First-principles data

the gas-phase dissociative ionization e⁻ + W(CO)5(PMe3) → W(CO)5 + PMe3⁺ + 2 e⁻ was studied in B2GP-PLYP-D3(BJ)//ωB97X-D3(BJ) (remark: not checked against measurements), where its thermochemical threshold energy at 0 K equals 10.24 eV.
the gas-phase dissociative electron attachment e⁻ + BMe2(tBu) → BMe(tBu) + CH3⁻ was studied in B2GP-PLYP-D3(BJ)//ωB97X-D3(BJ) (remark: not checked against measurements), where its thermochemical threshold energy at 0 K equals 4.36 eV.
Cu(CH3C(O)CHC(CH2)O)(acac) adsorbed on Al/Cu-terminated θ-CuAl2(101) (acac: acetylacetonate) was studied in rev-vdW-DF2 (remark: some starts fell apart, so it may be short-lived), where its shortest bond from adsorbate Cu to surface Al equals 2.40 Å, its shortest bond from adsorbate Cu to surface Cu equals 2.51 Å, its shortest bond from adsorbate C to surface Cu equals 2.17 Å, its shortest bond from adsorbate O to surface Al equals 1.84 Å, its longest C-C bond length within the adsorbate equals 1.50 Å and its longest C-O bond length within the adsorbate equals 1.32 Å.
Within LDA, layered hexagonal (held flat) AlN with Mg on 25% of the cation sites and Zr on 25% of the cation sites, with the dopants filling adjacent basal planes in turn (stress-free, Al24Mg12Zr12N48 cell) (remark: not checked against measurements) is found to have a lattice constant a of 3.522 Å and a lattice constant c of 4.224 Å.
Within binary-encounter-Bethe (BEB) theory on Hartree-Fock orbitals with an ωB97M-V threshold, gaseous Si(OMe)3(dmp) (name: (3-dimethylaminopropyl)trimethoxysilane) (remark: not checked against measurements) is found to have a total electron-impact ionization cross section at 70 eV of 30.4 Å², a total electron-impact ionization cross section at 100 eV of 30.1 Å², a total electron-impact ionization cross section at 200 eV of 24.5 Å², a total electron-impact ionization cross section at 500 eV of 14.6 Å² and a total electron-impact ionization cross section at 1000 eV of 8.92 Å².
Within r²SCAN+rVV10, zinc-blende-type AlN alloyed with B and La at cation fractions of 4.17% and 4.17%, respectively (stress-free, one quasi-random Al44B2La2N48 cell) is found to have an effective coordination number of Al of 4.0, a mean bond length of Al of 1.895 Å, an effective coordination number of La of 4.0, a mean bond length of La of 2.285 Å, an effective coordination number of B of 3.8 and a mean bond length of B of 1.675 Å.
a free-standing (111) film of 6 cation layers cut from polar orthorhombic (Pca21) ZrO2 (polar axis c, 1×2 cell, with 2 × (OH⁻ added on the positive face and H⁺ added on the negative face), doped with 2 Al for Zr and 1 O vacancy per 92 Å² cell, dopants in the outermost cation layer at the polarization's positive face) was studied in r²SCAN on r²SCAN+rVV10 geometries (remark: the same calculation in r2SCAN+rVV10 missed its lab check; includes a lasting rearrangement of the host), where its segregation energy from the film's middle (negative if favorable) equals -1.322 eV per Al.
An unsupported (111) film with a thickness of 3.08 nm, made of cubic metallic rhodium [#225] (14 atomic layers, with 8 H atoms/nm² adsorbed in an ordered layer on the top face, 300 K, current along [10-1], by projection on atomic spheres) was studied in r2SCAN (remark: magnetic here, unlike the bulk, perhaps spuriously; functionals differ widely on its moments), where its share of the ballistic conductance (layer 12 from the top) equals 6.4 %, its share of the ballistic conductance (layer 13 from the top) equals 7.4 % and its share of the ballistic conductance (layer 14 from the top) equals 7.9 %.
a bilayer of H-WSeTe (Se-W-Te from the bottom) in AbA BcB stacking (sites lettered from the bottom, anions in capitals) was studied in LDA (remark: not checked against measurements), where its interlayer spacing between the facing atomic planes equals 3.173 Å, its electrostatic potential step (vacuum above minus below) equals 1159.6 mV, its interlayer shear mode of rigid layers equals 17.0 cm-1 and its interlayer breathing mode of rigid layers equals 24.6 cm-1.
a 4-atom Ni cluster on monolayer 1T-PtSe2 (lowest flat-lying form) was studied in r²SCAN+rVV10, where its shortest Ni-Ni distance within the cluster equals 2.46 Å, its shortest distance to a surface Se atom equals 2.20 Å, its net Bader charge on the cluster equals 0.94 e, its net Hirshfeld spin moment on the cluster equals 0.0 μB and its adhesion energy against the free cluster frozen in this shape (positive if bound) equals 6.30 eV.
Within r2SCAN, Rh migration by the vacancy mechanism in MoC [P-6m2] (on C's site, paired with a vacancy of C) is found to have a Bader charge of Rh (in the lowest state) of -0.52 e, a magnetic moment of Rh (in the lowest state) of 0 μB, a relaxation volume (in the lowest state) of 10.9 Å³, a shortest Rh-Mo distance (in the lowest state) of 2.36 Å and a shortest Rh-C distance (in the lowest state) of 2.37 Å.
Within r²SCAN on HSE06 geometries, a F–Ge defect pair (F_i–Ge_Ga) in gallium(III) nitride (charge +1, spin 1/2, about C1 symmetry, nucleus: F with 1 Ga at 1.87 Å, part of the defect, 2.15 Å from the atom with the most spin) (remark: this charge is never the stable one; in a test radical the isotropic part was over 25% off the all-electron value) is found to have an isotropic ¹⁹F hyperfine coupling a of 331 MHz and an axial ¹⁹F hyperfine coupling b (A∥ = a + 2b) of 138 MHz.
An In atom (with a share of the trapped electrons; neighbours O at 2.13, 2.15 and 2.23 Å; nearest metal In at 2.89 Å; 2.62 Å from the defect) at interstitial H (charge -1; as a hydroxyl; nearest metals In at 2.6 Å, In at 2.7 Å, In at 2.7 Å, In at 2.7 Å and In at 2.7 Å) in amorphous In-Ga-Zn oxide (In:Ga:Zn = 4:1:1) was studied in HSE06 ΔSCF on r²SCAN geometries (remark: not checked against measurements; a learned potential made the glass; the structure isn't a minimum in HSE06; it may ionize in a larger cell; metals trap two of the electrons, and in HSE06 such forms are almost never as stable as charge +1; without the cell's charged background, about 0.2 eV higher per unit of positive charge), where its core-level In 3d binding-energy shift (relative to its element's mean in the defect-free film) equals -0.02 eV.
The band of the Ru-O stretch of O bonded to three Ru and Ti (the higher in wavenumber of 2 such; one mode per cell) at the reacting site after the step Ti(NMe2)4 → Ti(NMe2)3* + NMe2* on Ru(0001) covered by a quarter monolayer of hcp-hollow O in a (2×2) structure (1.0 nm² cell) was studied in rev-vdW-DF2 (remark: such values missed their lab check in r2SCAN+rVV10; the product may have lower forms), where its harmonic wavenumber equals 459 cm-1.
The etch step (*CH2)2(*O)SiF + HF(g) + H2O(g) → (*CH2)2SiF2 + *OH + H2O(g) (HF breaking the Si-O back bond, with H2O as the proton's relay; CH2 in place of two of the site's O neighbours) on α-cristobalite SiO2(101) at a single-silanol coverage of 4.9 groups/nm² (1.63 nm² cell) was studied in r²SCAN+rVV10 (remark: this method missed its lab check on barriers; a higher saddle may lie on the way; a lower path may exist; the saddle covers only a later part of the step), where its activation barrier (from the adsorbed state) equals 2.28 eV and its transition-state energy (relative to the separated reactants) equals 0.88 eV.
Within TASK, a V_As defect in the vicinity of the interface between HfO2 and the In-terminated (001) surface of InAs (1.9 Å into the InAs from interface 1, the upper cation-terminated (001) face of InAs against HfO2, at a site bonded to 4 In) (remark: one site in one model; includes a wider rearrangement of the stack; not converged with the cell's size; the same calculation in HSE06 missed its lab check) is found to have an effective correlation energy U (charge 0) of -0.23 eV, an effective correlation energy U (charge -1) of 0.57 eV, an effective correlation energy U (charge -2) of -0.16 eV and an effective correlation energy U (charge -3) of 1.15 eV.
Within ωB97X-D3(BJ), the gas-phase oxidative addition Rh(EtCp) + HF → RhH(EtCp)F is found to have an activation entropy at 298 K and 1 bar (from separated reactants, triplet path) of -128.2 J/(mol K) and a zero-point contribution to the activation enthalpy (from separated reactants, triplet path) of -5.0 kJ/mol.
A surface O atom (bonded to H and Al, and to Zn of the adsorbate; 0.5 Å below the adsorbate-free surface's top heavy atom) beside the adsorbed product of the step O-H* + ZnEt2 → O-ZnEt* + C2H6 on amorphous Al2O3 surface with OH at an areal density of 7.2 nm⁻² (coverage 0.90 per nm²) was studied in r²SCAN+rVV10 (remark: one small patch, and a learned potential made the glass; the surface is metastable, as it has a lower form; the product may have lower forms), where its bond length O-H equals 0.96 Å, its bond length O-Al equals 1.89 Å and its bond length O-Zn (to the adsorbate) equals 1.93 Å.
Within PBEsol ΔSCF on r²SCAN+rVV10 geometries, a C atom (in C8H21N2Si; bonded to 3 H and C; one of 6 alike) of reacted SiH2(NHtBu)2 (split into C8H21N2Si (on O) and H (on Mo)) on Mo(110) with one threefold-site O atom per two top-layer Mo atoms (2×1 periodicity) (coverage 0.55 per nm²) (remark: its lab check passed, but had no case like this; other products may be lower) is found to have a core-level C 1s binding energy (from the Fermi level, calibrated to one measured line) of 284.60 eV.
a Si dangling bond (backed by two Si and one Ge) near the interface of SiO2 on Si0.5Ge0.5(001) strained to Si (0.8 Å into the Si0.5Ge0.5 from interface 2, total charge 0, reaction: Si• + HCl → Si-Cl + H) was studied in LC-ωPBE (remark: one path at one site in one model; the released atom ends up bonded, not free; not checked against measurements), where its reaction energy (final less initial state) equals -0.94 eV.
A Ga atom (bonded to 5 O; 3.19 Å from the defect) at an O vacancy (charge 0; the missing O was bonded to 3 Ga; nearest metals Ga at 1.4 Å, Ga at 1.5 Å, Ga at 2.8 Å, Ga at 3.2 Å and Ga at 3.3 Å) in amorphous Ga2O3 was studied in r2SCAN (remark: not checked against measurements; a learned potential made the glass; with the core hole its sign may differ), where its initial-state Ga 1s binding-energy shift (relative to its element's mean in the defect-free film) equals 0.38 eV and its initial-state Ga 1s binding-energy shift (relative to the same atom without the defect) equals 0.36 eV.
Within r2SCAN, cubic zirconium mononitride [#225] (in biaxial tension in (110), equal strains in the plane, free along its normal) is found to have a distance between the Zr-N neighbours that the load stretches most (at 0% biaxial strain) of 2.293 Å, a distance between the Zr-N neighbours that the load stretches most (at 0.8% biaxial strain) of 2.311 Å, a distance between the Zr-N neighbours that the load stretches most (at 2% biaxial strain) of 2.339 Å, a distance between the Zr-N neighbours that the load stretches most (at 4% biaxial strain) of 2.385 Å, a distance between the Zr-N neighbours that the load stretches most (at 6% biaxial strain) of 2.431 Å and a distance between the Zr-N neighbours that the load stretches most (at 8% biaxial strain) of 2.476 Å.
Within HSE06 (partly with r²SCAN force constants) + T-matrix, a Ta dopant on an Al site in aluminium nitride (charge +2) (remark: not checked against measurements; the defect's scattering is probably a little low; a charged defect's resonance can depend on the cell's size) is found to have a lowest resonant phonon-scattering frequency (sharp or broad, from the scattering phase shifts) of 3.3 THz.
A Na–Pt defect pair (Na_i–Pt_Si) in elemental silicon (charge 0, spin 1/2, about C1 symmetry, nucleus: Na with 9 Si at 2.51 to 2.83 Å and 1 Pt at 2.67 Å, part of the defect, 2.67 Å from the atom with the most spin) was studied in HSE06 (remark: the ground state is unsure; the isotropic part lacks core polarization), where its principal ²³Na hyperfine value (smallest in size) equals 0.66 MHz, its principal ²³Na hyperfine value (middle in size) equals -0.82 MHz and its principal ²³Na hyperfine value (largest in size) equals -0.97 MHz.
An H atom (neighbours Ga at 1.64 Å (which has 4 O), In at 2.09 Å (5 O); nearest O at 2.48 and 2.54 Å) at an O vacancy with one H 3.3 Å away (charge -1; as H on metal; the missing O was bonded to 1 In and 2 Ga; the metals nearest to the vacant site are In at 1.5 Å, Ga at 1.7 Å, Ga at 2.7 Å, Ga at 3.5 Å and In at 3.7 Å) in amorphous In-Ga-O with In:Ga = 1:1 was studied in r2SCAN (remark: such values missed their lab check, which had only other elements; a learned potential made the glass; metals trap two of the electrons, and in HSE06 such forms are almost never as stable as charge +1), where its quadrupole coupling C_Q of ²H equals 0.068 MHz and its field-gradient asymmetry η equals 0.16.
Within LAK on r²SCAN geometries, an O atom (bonded to 3 In at 2.06 to 2.08 Å) in amorphous In-Ga oxide (In:Ga = 2:1) (defect-free, quenched sample 7) (remark: such values missed their lab check; a learned potential made the glass) is found to have a quadrupole coupling C_Q of ¹⁷O of 5.25 MHz.
A Cl atom (bonded to Ge of the surface; accepting an H bond from O) of reacted Cl2 (split into Cl (on Ge) and Cl (with no bond to the surface)) on Ge(100)-(2×1) with every dimer capped by one OH and one H, the OH groups aligned on one side of the row (coverage 0.78 per nm²) was studied in r²SCAN on r²SCAN+rVV10 geometries (remark: other products may be lower), where its Bader charge of Cl (ground state) equals -0.57 e, its Bader charge of Cl (with the core hole, counting its charge) equals 0.06 e and its adsorbate's gain of Bader electrons with the core hole (which overstates the charge transfer) equals 0.35.
an extra W atom in organosilicate glass (SiCOH) with one methyl group to each Si (Fermi level at mid-gap) was studied in r2SCAN (remark: not checked against measurements; the glass is a bond-switching model; no lower charge was tried), where its most stable charge state equals 0.00 e.
the elementary step Co(CO)3(NO)* ⟶ Co(CO)3* + NO* on CoSi2(111) (Si termination) precovered with 3.6 CO/nm² (1.12 nm² cell) was studied in harmonic transition-state theory on rev-vdW-DF2 (remark: this method missed its lab check on clean surfaces' barriers; the path may rise further; only an estimate, as no saddle converged; may be too fast, as any rise to the separated fragments isn't counted), where its log10 of the forward rate constant in s⁻¹ (200 °C) equals 2.2, its log10 of the forward rate constant in s⁻¹ (300 °C) equals 4.1 and its log10 of the forward rate constant in s⁻¹ (400 °C) equals 5.3.
Within r2SCAN, a vacancy–Si defect pair (V_O–Si_La) in hexagonal lanthanum(III) oxide (charge +2, at a 6-fold site of O, C1 but nearly Cs symmetry, atom: the defect's Si, with 4 O as neighbours) is found to have a single-atom (Einstein) wavenumber (stiffest axis, with all other atoms held) of 642 cm-1, a single-atom (Einstein) wavenumber (middle axis, with all other atoms held) of 637 cm-1 and a single-atom (Einstein) wavenumber (softest axis, with all other atoms held) of 573 cm-1.
Within r²SCAN with semicore states, an In atom (bonded to 4 O at 2.01 to 2.14 Å) in amorphous In-Ga-O with In:Ga = 1:5 (defect-free, quenched sample 7) (remark: such values missed their lab check, which had only other elements; a learned potential made the glass) is found to have a quadrupole coupling C_Q of ¹¹⁵In of -360 MHz.
Within r2SCAN, an In atom (neighbours O at 2.14, 2.16, 2.19, 2.24 and 2.46 Å; H at 1.87 Å; nearest metal Zn at 2.97 Å; 1.87 Å from the defect) at an O vacancy holding one H (charge 0; as H on metal; the missing O was bonded to 3 In and 1 Zn; nearest metals Zn at 1.9 Å, In at 2.0 Å, In at 2.3 Å, In at 2.6 Å and Zn at 3.7 Å) in amorphous In-Ga-Zn oxide (In:Ga:Zn = 1:1:2) (remark: not checked against measurements; a learned potential made the glass; it may ionize in a larger cell; this method's Ga and In couplings were 30 to 70% too small in two measured radicals; the isotropic part lacks core polarization; this form is never the stable one in HSE06) is found to have an isotropic ¹¹⁵In hyperfine coupling of 1050 MHz, a principal ¹¹⁵In hyperfine value (smallest in size) of 1019 MHz, a principal ¹¹⁵In hyperfine value (middle in size) of 1021 MHz and a principal ¹¹⁵In hyperfine value (largest in size) of 1110 MHz.